Calculations on a surface Al atom (bonded to 4 O, and to O of the adsorbate; 1.6 Å below the adsorbate-free surface's top heavy atom) beside intact adsorbed acetic acid on hydroxylated α-Al2O3(0001), with 5.1 terminal OH and 5.1 bridging OH per nm² (coverage 0.73 per nm²) with r2SCAN on r2SCAN+rVV10 geometries (remark: a bond of the surface opens) yield a Bader charge of Al (ground state) of 2.51 e and a Bader charge of Al (with the core hole, counting its charge) of 2.98 e.

With r2SCAN on r2SCAN+rVV10 geometries, we obtain for an Al atom (in C2H6Al; bonded to 2 C, and to Al of the surface) of the adsorbed product of the step AlMe3 → AlMe2* + Me* on clean Al(111) (adsorbed at a surface density of 0.91 × 10¹⁴ per cm²) (remark: the product may have lower forms) a Bader charge of Al (ground state) of 1.61 e, a Bader charge of Al (with the core hole, counting its charge) of 0.65 e and an adsorbate's gain of Bader electrons with the core hole (which overstates the charge transfer) of 1.64.